Calculated properties

crystal, system, method, remark, calculated band gap (counting any defect levels) [eV]
polar orthorhombic HfO₂ (space group 29) with cation-site Ba at 6.25% and compensating O vacancies on 3.12% of the O sublattice, "(001) film, equibiaxial strain +2%, one SQS realization, cell contents Hf₃₀Ba₂O₆₂", DFT (r2SCAN), not checked against measurements, 4.3
"P21/c polymorph of HfO₂ with an overall cation-site Al occupancy of 12.5%, a compensating O-site vacancy fraction of 3.12% and the dopants ordered to fill contiguous cation planes one at a time, perpendicular to the polar polymorph's c axis", "variable-cell relaxation to zero stress, Hf₂₈Al₄O₆₂ supercell", hybrid DFT (HSE06), not checked against measurements, 5.9